Simulation summary

Formula, Symmetry, Case, Theory, Remark, Mean transverse strain [%]
ZnFe₂Si, "P4/mmm, tetragonal", uniaxial strain ∥ [001]: +3%, DFT (PBEsol), -, -0.982
YSc4N5, R-3m, +2% uniaxial strain along [1-100], r2SCAN meta-GGA, -, -0.361
Pb₃Ba, "R3̄m, rhombohedral", uniaxial strain ∥ [0001]: +2.25%, r2SCAN meta-GGA, -, -0.532
NiPtTi₂Si₂, "R3m, rhombohedral", uniaxial strain ∥ [112̄0]: -1.2%, r2SCAN meta-GGA, -, 0.348
delafossite CoPtO₂, -, uniaxial strain ∥ [0001]: -1.5%, r2SCAN meta-GGA, -, 0.445
ZnCuO₂, "P3m1, trigonal", uniaxial strain ∥ [11̄00]: -1%, r2SCAN meta-GGA, -, 0.396
Sn₆Ag₂AuPd, "P2, monoclinic", uniaxial strain ∥ [100]: +1.6%, r2SCAN meta-GGA, -, -0.649
Ni₃TiGe₂, "P6₃/mmc, hexagonal", uniaxial strain ∥ [0001]: -0.8%, r2SCAN meta-GGA, -, 0.190
AlB2-type zirconium boride, -, uniaxial strain ∥ [11̄00]: -2%, r2SCAN meta-GGA, -, 0.304
SnY₂C, "P6₃/mmc, hexagonal", uniaxial strain ∥ [112̄0]: -3.6%, r2SCAN meta-GGA, -, 0.772
C40 vanadium disilicide, "P6₂22, hexagonal", uniaxial strain ∥ [0001]: -1%, r2SCAN meta-GGA, -, 0.168
Au6In5Bi, R32, +3% uniaxial strain along [1-100], r2SCAN meta-GGA, -, -1.215
O3-sodium cobalt oxide, -, uniaxial strain ∥ [11̄00]: -0.5%, DFT (PBEsol), -, 0.130
Pb₂CGe, "R3m, rhombohedral", uniaxial strain ∥ [0001]: -0.75%, r2SCAN meta-GGA, -, 0.204
In₃Cs, "I4̄m2, tetragonal", uniaxial strain ∥ [001]: -0.5%, HSE06 hybrid DFT, -, 0.081
HfNbS3Te, P3m1, -0.75% uniaxial strain along [1-100], r²SCAN+rVV10, -, 0.179
Cu₄Ti₃, "I4/mmm, tetragonal", uniaxial strain ∥ [001]: -2.4%, r2SCAN meta-GGA, -, 0.829
Sn4SSe6Te, P3m1, +1.5% uniaxial strain along [11-20], r²SCAN+D3(BJ), -, -0.469
SiGe₇, "P4̄m2, tetragonal", uniaxial strain ∥ [001]: +1.5%, r2SCAN meta-GGA, -, -0.391
FeRuSr₂O₆, "C2/m, monoclinic", uniaxial strain ∥ [100]: -1%, HSE06 hybrid DFT, -, 0.269
Cu₅Pt₄Co₃, "P3m1, trigonal", uniaxial strain ∥ [112̄0]: -1.5%, DFT (PBEsol), -, 0.448
chalcopyrite MgSiP2, I-42d, -3% uniaxial strain along [110], HSE06 hybrid DFT, -, 1.072
Fe₂RuCr, "P4/mmm, tetragonal", uniaxial strain ∥ [110]: +1.6%, DFT (PBEsol), doubtful, -0.361
AuPdTi, "I4mm, tetragonal", uniaxial strain ∥ [110]: -3%, r2SCAN meta-GGA, -, 0.862